Calculated properties

Crystal  Case  Functional  Remark  Segregation energy at the most favorable site relative to the corresponding bulk NiSi site, negative if segregating [eV]
O_i at the (011) twin boundary in NiSi (MnP structure)  GB solute coverage = 1.51 atoms nm⁻²  RPBE  not checked against measurements  -0.24